DFT results

reaction Rh(CH2CHCHCH2)(Cp)* → Rh(CH2CHCHCH)(Cp)* + H* on Rh(111)
functional: rev-vdW-DF2
remark: this method missed its lab check; DFT didn't follow the whole path
activation energy from the adsorbed reactant: 0.63 eV
apparent activation barrier, referenced to the gas-phase reactant: -2.21 eV

intermetallic NiAl in Pm-3m, suspended (111)-oriented film, 1.07 nm in thickness,, 13 atomic layers thick, Al-terminated top and bottom, top side covered with 7.1 ordered F adatoms per nm²
functional: PBEsol on rescaled r2SCAN geometries
remark: this method missed its lab check on elements' work functions
(Φ_top + Φ_bottom)/2: 5.93 eV

gaseous GeMeF3, name: trifluoro(methyl)germane
functional: binary-encounter-Bethe (BEB) theory on Hartree-Fock orbitals with an ωB97M-V threshold
remark: not checked against measurements
Maxwellian-averaged ionization rate coefficient at an electron temperature of 2 eV: 2.1e-17 m³/s
Maxwellian-averaged ionization rate coefficient at an electron temperature of 3 eV: 3.4e-16 m³/s
Maxwellian-averaged ionization rate coefficient at an electron temperature of 5 eV: 4e-15 m³/s
Maxwellian-averaged ionization rate coefficient at an electron temperature of 10 eV: 3.3e-14 m³/s

nickel silicide NiSi in Pnma, interstitial Co atom
functional: RPBE on r2SCAN geometries
remark: not checked against measurements; it pushes an atom of Ni off its site
E_sol(Co) vs. bulk Co: 0.50 eV

amorphous Al2O3 with 7.2 OH/nm², reaction [C8H17S]* + MoCl5 → Cl* + [C8H17S]MoCl4 at a full inhibitor layer of 1-octanethiol (bound by OctSH + OH* → C8H17S* + H2O; 4.5 per nm²), cell footprint 1.11 nm², gas pressure set to 10 Pa
functional: transition-state theory on optB88-vdW//r2SCAN+rVV10
remark: not checked against measurements; one patch of a glass that a learned potential made; the separated products may be too high; the slab has a lower form; with estimated vibrations
log10 k in s⁻¹ for the product desorption step at 400 °C: 12.0

Mg_Co defect 4.3 Å beneath the Co/Si-terminated (100) surface of CoSi
functional: RPBE on rescaled rev-vdW-DF2 geometries
remark: the same calculation in rev-vdW-DF2 missed its lab check on pure metals; the clean slab may be magnetic
substitution energy of Mg for Co relative to solid Mg and ferromagnetic bulk Co: 2.24 eV

one added water molecule (whole or as two hydroxyls) in amorphous InGaZnO4 of low density (4.75 g/cm³), at a site beside a void where it rests at charge 0 as two hydroxyls, with O bonded to Ga at 1.89 Å, Ga at 2.19 Å, and O bonded to Zn at 1.88 Å, In at 2.20 Å, Fermi level at the conduction band minimum, against water vapour
functional: HISS
remark: a learned potential made the glass; not checked against measurements, and a related check on crystals missed; without dispersion; one site in one model; includes a lasting rearrangement of the glass
formation energy of the defect in the 0 charge state: -1.43 eV

short-circuited TiN(111)/Al0.67Sc0.33N(0001)/TiN(111) capacitor with a wurtzite film and N-terminated electrodes, rock-salt TiN strained to fit a film 8 cation layers thick, ordered alloy with the less common cation in zigzag chains, sharp interfaces, single domain, polarized toward the interface in question
functional: r2SCAN+rVV10
remark: not checked against measurements; the electrode is strained by up to 5.6%
areal density of Al(film)–Ti(electrode) contacts: 3.6 per nm²
shortest Al(film)–Ti(electrode) distance: 3.11 Å
mean separation of film Al and electrode Ti atoms in contact across the interface: 3.11 Å
areal density of Sc(film)–Ti(electrode) contacts: 10.9 per nm²
shortest Sc(film)–Ti(electrode) distance: 3.20 Å
mean separation of film Sc and electrode Ti atoms in contact across the interface: 3.20 Å

amorphous SiO2 surface with 1.4 free OH/nm², etch step (*O)3SiF + HF(g) → (*O)2SiF2 + *OH (HF breaking the Si-O back bond, with a neighbouring group of the surface as the proton's relay), at the Si atom initially bonded to one F (1.58 Å) and three O (1.62, 1.64, 1.66 Å), 1.62 Å bond cleaved, 1.45 nm² surface cell
functional: r2SCAN+rVV10
remark: this method missed its lab check on barriers; one patch of a glass that a learned potential made; one site of one small amorphous model; the surface is metastable, as it has a lower form
intrinsic activation barrier (referenced to the adsorbed reactants): 1.55 eV
transition state energy E_TS referenced to the free reactants: 1.10 eV
reverse barrier height: 2.38 eV

free-standing (-111) slab of monoclinic (P21/c) HfO2 with 5 cation layers, each surface carrying 3 added H2O per 44 Å²
functional: r2SCAN+rVV10
remark: not checked against measurements
⟨d_bond⟩ in cation layer 1 from the surface (both faces averaged): 2.133 Å
⟨d_bond⟩ in cation layer 2 from the surface (both faces averaged): 2.124 Å
⟨d_bond⟩ in cation layer 3 from the surface (both faces averaged): 2.125 Å

gaseous SnBr2⁺, doublet, cation of: tin dibromide
functional: ωB97X-D3(BJ)
center–ligand internuclear distance R(Sn–Br): 2.398 Å
θ_Br-Sn-Br: 120 deg

gallium zinc oxide (amorphous, 5 Ga per 1 Zn), Ga atom (bonded to 5 O and 1 H; to 4 O without the defect; 1.81 Å from the defect) at interstitial H (charge -1; as H on metal; nearest metals Ga at 1.5 Å, Ga at 1.8 Å, Ga at 3.0 Å, Ga at 3.1 Å and Ga at 3.2 Å)
functional: r²SCAN
remark: not checked against measurements; a learned potential made the glass; usually not the lowest form at this charge; without the cell's charged background, about 0.2 eV higher per unit of positive charge; with the core hole its sign may differ
Ga 1s BE shift (initial state only) vs. mean Ga BE of the defect-free film: -0.20 eV
Ga 1s binding energy shift in the initial-state approximation, relative to the same atom without the defect: -0.33 eV

Ca-Nb co-doped wurtzite GaN with 4.17% Ca and 2.08% Nb on the cation sites, no applied stress, one quasirandom Ga45Ca2NbN48 supercell, single-domain homogeneous reversal by way of the h-BN-type structure
functional: GGA-PBEsol
remark: the same calculation in r2SCAN+rVV10 missed its lab check; real films switch at far lower fields
theoretical intrinsic coercivity from the steepest slope of the polarization-reversal path, forward: 35.3 MV/cm
ideal coercive field from the steepest point of the switching energy profile, backward: 35.5 MV/cm

gaseous SOBr2, name: thionyl bromide
functional: PBE0-D3(BJ)//ωB97X-D3(BJ)
remark: not checked against measurements
vertical ionization energy: 10.42 eV
adiabatic ionization potential: 10.12 eV
electron affinity at the fixed neutral geometry: 1.19 eV
adiabatic electron affinity (EA_a): 2.73 eV
VDE of the anion: 4.41 eV

(111) SrTiO3/BaZrO3 perovskite SL, 3 and 1 cation planes in turn, stress-free, space group R3, pseudocubic axes a ≤ b ≤ c
functional: r2SCAN+rVV10
remark: not checked against measurements; functionals disagree on how polar it is; the cell is polar, so this may be a frozen ferroelectric's response; omits the quantum motion that keeps real SrTiO3 non-polar
ionic dipole moment per unit volume from formal charges: 5.1 μC/cm2

cleavage of iodine from surface-bound SiI2N(CH3)2, with SiIN(CH3)2 and I both staying adsorbed, on Mo3Si(110) terminated by silicon
functional: optB88-vdW//rev-vdW-DF2
remark: the same calculation in rev-vdW-DF2 missed its lab check; the saddle has no imaginary mode on a rigid slab
activation energy from the adsorbed reactant: 0.14 eV

gas-phase electron-impact dissociative ionization e + SiOClBr → SiOCl⁺ + Br + 2e
functional: B2GP-PLYP-D3(BJ)//ωB97X-D3(BJ)
remark: not checked against measurements
0 K thermochemical threshold energy: 12.81 eV

amorphous InGaZnO_x (In/Ga/Zn molar ratio 3/2/1), Ga atom (bonded to 4 O; 3.65 Å from the defect) at an O vacancy holding two H (charge +2; as one H on metal and a hydroxyl; the missing O was bonded to 2 In, 1 Ga and 1 Zn; nearest metals Ga at 1.9 Å, Zn at 2.4 Å, In at 2.7 Å, In at 3.0 Å and In at 3.7 Å)
functional: r²SCAN
remark: not checked against measurements; a learned potential made the glass; without the cell's charged background, about 0.2 eV higher per unit of positive charge; with the core hole its sign may differ
Ga 1s BE shift (initial state only) vs. mean Ga BE of the defect-free film: -0.03 eV
Ga 1s binding energy shift in the initial-state approximation, relative to the same atom without the defect: 0.08 eV

bare Mo(110) versus amorphous TiO2 with 4.1 OH per nm², initial uptake of MoCl5 after the inhibitor pyridine (100 Pa; a full layer wherever it stays), precursor at 10 Pa
functional: transition-state theory on r2SCAN+rVV10 (no better than guessing on published processes)
remark: this method missed its lab check on sticking probabilities; first steps on ideal surfaces, not a film's selectivity; one patch of a glass that a learned potential made; the limits are for a further step that takes 1 s or no time; this approach missed its lab check on selectivity; uptake on Mo(110) may be too high
lower limit of the common logarithm of the Mo(110)-to-TiO2 uptake-rate ratio at 550 °C: -4.3
upper limit of the common logarithm of the uptake rate on Mo(110) divided by that on TiO2, 550 °C: 0.4

*SiH4 → *SiH3 + *H over W(110)
functional: RPBE//rev-vdW-DF2
remark: it probably has a faster way to split
activation energy from the adsorbed reactant: 0.03 eV
apparent activation barrier, referenced to the gas-phase reactant: -2.07 eV

Li-Ta co-doped wurtzite AlN with 8.33% Li and 8.33% Ta on the cation sites, stress-free, Al40Li4Ta4N48 SQS supercell, one configuration, monodomain
functional: r²SCAN
remark: not checked against measurements
piezoelectric modulus e33: 2.07 C m⁻²
piezoelectric modulus e31: -0.61 C m⁻²
piezoelectric modulus e15: -0.24 C m⁻²
thin-film piezoelectric stress constant e31,f (clamped): -1.50 C m⁻²

the gas-phase reaction W(CO)5(PF3) → W(CO)4(PF3) + CO
functional: ωB97M(2)//PBE0-D3(BJ)
remark: this method missed its lab check
bond strength as the dissociation enthalpy at T = 298 K: 198.9 kJ/mol

2×1-reconstructed Si(001) with unrebonded SB steps, otherwise H-terminated, reaction Si2H5* + H* → SiH2* + SiH4(g) (elimination from an adsorbed fragment; the group's SiH3 leaves with the other site's H) at two neighbouring atoms of a step's edge (Si-Si2H5 and Si-H), 4.73 nm² supercell
functional: r2SCAN+rVV10
zero-point energy correction to the activation energy: -0.05 eV
ZPE contribution to the reaction energy, taken to the separated products: -0.05 eV

elementary step Ti(HF)NF3* → TiNF3* + HF* on TiN(100) with mixed N/Ti termination
functional: harmonic transition-state theory on rev-vdW-DF2
remark: this method missed its lab check on barriers; freeing the products takes more than this barrier; a reactant or product has no intact minimum
log10 of the forward rate constant in s⁻¹ at 200 °C: 8.8
log10 of the forward rate constant in s⁻¹ at 300 °C: 9.6
log10 of the forward rate constant in s⁻¹ at 400 °C: 10.1

fluorinated wurtzite ZnO(0001), with 5.6 bridging F per nm², etch step *ZnF2 + HCl(g) → *ZnF2-Cl + H (on 1 F) (HCl splitting its H-Cl bond), cell area 1.08 nm²
functional: rev-vdW-DF2//r2SCAN+rVV10
remark: not checked against measurements; other bonds change too; the polar slab has an unscreened field; the product isn't quite the equation's
product energy relative to the separated reactants: -1.03 eV

the reaction CH3C(C)CHC(CH3)CH2O* + O* → CH3C(C)CHC(CH3)CHO* + OH* on Ru(0001)
functional: optB88-vdW//rev-vdW-DF2
remark: the same calculation in rev-vdW-DF2 missed its lab check
barrier height from the separately adsorbed reactants: 1.81 eV

CuCl⁻ + F dissociation channel of isolated CuFCl⁻
functional: ωB97M-V//ωB97X-D3(BJ)
remark: not checked against measurements
ΔE_diss(0 K): 5.85 eV

indium zinc oxide (amorphous, 1 In per 2 Zn), O atom (bonded to 2 In and 2 Zn; 2.49 Å from the defect) at an O vacancy holding two H (charge 0; as two H on metals; the missing O was bonded to 4 In; nearest metals In at 2.3 Å, In at 2.6 Å, In at 2.6 Å, In at 2.8 Å and Zn at 3.0 Å)
functional: r²SCAN
remark: not checked against measurements; a learned potential made the glass; with the core hole its sign may differ
O 1s BE shift (initial state only) vs. mean O BE of the defect-free film: -0.38 eV
O 1s binding energy shift in the initial-state approximation, relative to the same atom without the defect: -0.48 eV

atomic Cl adsorbed on bare C54-TiSi2(001), coverage 0.64 per nm²
functional: optB88-vdW
remark: the clean slab may have lower forms; the thin slab distorts; the surface is metastable, as it has a lower form; a bond of the surface opens
shortest bond length between an Cl atom of the adsorbate and an Ti atom of the surface: 2.48 Å

transition state of the gas-phase reaction HfCpCl3 + Si(NH2)(OSiH3)3 → Hf(NH2)Cl3 + Si(OSiH3)3(cyclo[CHCHCHCHCH]), singlet path; second reactant: a molecular model of an amino group on oxide; surface modeled: silicon oxynitride
functional: ωB97X-D3(BJ)
remark: another of the model's groups binds in the highest saddle, which may lie too low
length of the Hf-C bond being cleaved: 2.52 Å
Mayer bond order (MBO) of the Hf–C bond being broken: 0.62
length of the Si-N bond being cleaved: 1.82 Å
Mayer bond order (MBO) of the Si–N bond being broken: 1.01
forming Hf–N bond length: 2.24 Å
Mayer bond order of the forming Hf-N bond: 0.63

AlI3 adsorbed on Al/Rh-terminated RhAl(110) precovered with 2.8 Me-amd per nm², 1.77 nm² cell, Me-amd: N,N'-dimethylacetamidinate
functional: rev-vdW-DF2
remark: this method missed its lab check on clean surfaces; it may split as it lands
E_ads (negative if bound): -2.55 eV

reaction Ir(cod)* → Ir* + cod* on Si-terminated IrSi(011) (axes b < a < c), cod: 1,5-cyclooctadiene
functional: rev-vdW-DF2
remark: this method missed its lab check; only an estimate, as no saddle converged
activation energy from the adsorbed reactant: 2.61 eV